{"formula": "bare NiSi(010), in the setting Pnma, whose b is the shortest axis versus amorphous SiO2 with 4.1 OH per nm²", "case": "initial uptake of MoCl5 after the inhibitor (dimethylamino)trimethylsilane (100 Pa; a full layer wherever it stays), p_precursor = 10 Pa", "xc": "transition-state theory on r2SCAN+rVV10 (no better than guessing on published processes)", "remark": "this method missed its lab check on sticking probabilities; first steps on ideal surfaces, not a film's selectivity; one patch of a glass that a learned potential made; the slab has a lower form; this approach missed its lab check on selectivity; uptake on NiSi(010) may be too high", "log10 of the uptake rate on NiSi(010) over that on SiO2 (250 °C)": 16.2}